compound & space group & system & theory & remark & result \\
\hline
CdZn4Se2Te3 & Cm & Bi substituting for Te (next to 3 Cd and 1 Zn), 1 in 9 & r2SCAN & - & substitutional energy 1.9 eV \\
TlCaSCl & R3m & two-dimensional crystal, 1 layer & LDA & doubtful & valence band maximum below the vacuum level 7.2 eV \\
Ga4Se3S & Pmc21 & two-dimensional crystal, 1 layer & HISS+SOC & - & calculated Eg^dir 3.318 eV \\
Ga2TaTi3C2 & P3m1 & Cl incorporated on the C sublattice (next to 6 Ti), 1 in 8 & MACE-MPA-0 (machine-learned potential) & - & substitutional energy 2.0 eV \\
Mg7Ga4 & P-6m2 & neutral Mg interstitial, 33-atom cell, Mg-rich & PBEsol & - & formation energy 0.6 eV \\
HfGe & Fm-3m & - & LAK & - & density of states within about 0.4 eV of the Fermi energy 0.218 states/eV per atom \\
CaCl2-type platinum dioxide & - & (100) surface plane, 13.4 Å film & r2SCAN & - & WF 6.9 eV \\
Ca3Au2Zn9 & C2/m & neutral Au-on-Ca antisite (next to 2 Au and 14 Zn), 28-atom cell & MS-B86bl & - & density of states within about 0.4 eV of the Fermi energy 0.361 states/eV per atom \\
ZnCdMgO3 & P-4m2 & neutral missing Zn atom, 48-atom cell & r2SCAN & - & average nearest-neighbor outward relaxation at the defect site 0.298 Å; displacement d_max of the most displaced host atom 0.306 Å \\
NiCa2 & Cmcm & (001) surface plane, 4.0 Å film & r2SCAN & - & calculated energy band gap 0.0 eV \\
Bi5SbS4Te5 & Cm & - & PET-OMat-S+D3(BJ) (machine-learned potential) & - & compression modulus 33 GPa \\
V2Mo2S5Se3 & P1 & In incorporated on the Mo sublattice (next to 3 S and 3 Se), 1 in 4 & rVV10 & - & density of states within about 0.4 eV of the Fermi energy 0.627 states/eV per atom; electron spin polarization in an energy window around EF 6.46 %; maximum local spin moment 0.521 μ_B \\